Computed values

ordered Ga0.5Al0.5BN2 in Amm2, (001) biaxial strain, ε = -0.75% by r2SCAN -> first-shell Ga bond distance (max.) 1.886 Å, out-of-plane strain ε⊥ for the (001) orientation 0.493 %
CuSn2GaO4 in C2/m, uniaxially strained by +3% along [001] by HSE06 -> first-shell Ga bond distance (max.) 2.107 Å, average lateral strain -0.273 %
InGaS3 in Cmc21, (010) biaxial strain, ε = +1.5% by r²SCAN+D3(BJ) -> first-shell Ga bond distance (max.) 2.326 Å, out-of-plane strain ε⊥ for the (010) orientation -1.192 %
ordered In0.4Ga0.6P0.4As0.6 in Imm2, (001) biaxial strain, ε = -1% by HSE06 -> first-shell Ga bond distance (max.) 2.465 Å, out-of-plane strain ε⊥ for the (001) orientation 0.915 %
GeGa2O4 in Ama2, (010) biaxial strain, ε = +2% by r2SCAN -> first-shell Ga bond distance (max.) 1.906 Å, out-of-plane strain ε⊥ for the (010) orientation -1.581 %
ordered In0.25Ga0.75Sb0.25As0.75 in Amm2, P = 1 GPa by r2SCAN -> first-shell Ga bond distance (max.) 2.632 Å, relative change in volume ΔV/V0 -1.523 %
ordered V5In0.5Ga0.5 in C2/m, (100) biaxial strain, ε = -2% by r2SCAN -> first-shell Ga bond distance (max.) 3.035 Å, out-of-plane strain ε⊥ for the (100) orientation 1.848 %
Ga3NAs2 in I-4m2, +1.5% biaxial strain in the (001) plane by r2SCAN (remark: doubtful: the result may have an error that comes from the set-up or the analysis) -> first-shell Ga bond distance (max.) 2.401 Å
GaAl4N5 in Immm, at 3 GPa by r2SCAN -> first-shell Ga bond distance (max.) 2.075 Å, relative change in volume ΔV/V0 -1.071 %
ordered In0.5Ga0.5Se0.75Te0.25 in Cm, (100) biaxial strain, ε = +1% by r²SCAN+D3(BJ) -> first-shell Ga bond distance (max.) 2.660 Å, out-of-plane strain ε⊥ for the (100) orientation -0.714 %
ordered Al0.75Ga0.25O in P1, uniaxially strained by -1.2% along [001] by r2SCAN -> first-shell Ga bond distance (max.) 1.943 Å, average lateral strain 0.393 %
ordered AgGaS0.5Se1.5 in C2, (001) biaxial strain, ε = +1.6% by HSE06 -> first-shell Ga bond distance (max.) 2.434 Å, out-of-plane strain ε⊥ for the (001) orientation -1.749 %
ordered In0.5Ga0.5As0.25Sb0.75 in Pmm2, (100) biaxial strain, ε = -1% by r2SCAN -> first-shell Ga bond distance (max.) 2.662 Å, out-of-plane strain ε⊥ for the (100) orientation 0.697 %
ordered In0.75Ga0.25P0.75As0.25 in Amm2, (001) biaxial strain, ε = +2% by HSE06 -> first-shell Ga bond distance (max.) 2.520 Å, out-of-plane strain ε⊥ for the (001) orientation -2.059 %
ordered In0.25Ga0.5Al0.25As in Amm2 by HSE06 -> first-shell Ga bond distance (max.) 2.510 Å
InGa6P7 in Imm2 by PBEsol -> first-shell Ga bond distance (max.) 2.372 Å